First-principles data

1. hydroxylated monoclinic HfO2(-111) with terminal and bridging OH densities of 2.3 and 2.3 nm⁻² respectively, band of the symmetric Hf-O stretch of OH bonded to two Hf (2 modes per cell) at the reacting site before the step O-H* + O-Hf(OH)3* → (O)2Hf(OH)2* + H2O (earlier: HfCl4 binds at O-H and loses Cl as HCl, then H2O replaces the grafted group's Cl with OH, releasing HCl (three times)), 1.3 nm² cell: rev-vdW-DF2 (remark: such values missed their lab check in r2SCAN+rVV10; less sure, as it couples to atoms that were held) harmonic wavenumber (intensity-weighted mean) 480 cm-1
2. gas-phase abstraction SiH(N(CH3)2)3 + NH2 → Si(N(CH3)2)3 + NH3: ωB97M-V//ωB97X-D3(BJ) reaction enthalpy at 298 K -46.1 kJ/mol, Gibbs energy of reaction at 100 °C and 1 bar -52.6 kJ/mol, Gibbs energy of reaction at 200 °C and 1 bar -54.0 kJ/mol, Gibbs energy of reaction at 300 °C and 1 bar -55.2 kJ/mol, Gibbs energy of reaction at 400 °C and 1 bar -56.2 kJ/mol